Crystal & Case & Method & Remark & Initial-state O 1s core-level binding energy shift relative to the O average in the defect-free film [eV] & Defect-induced initial-state shift in the O 1s binding energy of the same atom [eV] \\
\hline
reduced-density amorphous InGaZnO4 (ρ = 5.53 g cm⁻³) & O atom (bonded to 1 In and 2 Ga; 3.33 Å from the defect) at an O vacancy holding one H (charge -1; as H on metal; the missing O was bonded to 2 In, 1 Ga and 1 Zn; nearest metals Zn at 1.9 Å, Ga at 2.0 Å, In at 2.6 Å, In at 2.8 Å and Ga at 3.2 Å) & r²SCAN & not checked against measurements; a learned potential made the glass; metals trap two of the electrons, and in HSE06 such forms are almost never as stable as charge +1; without the cell's charged background, about 0.2 eV higher per unit of positive charge; with the core hole its sign may differ & -0.29 & -0.19 \\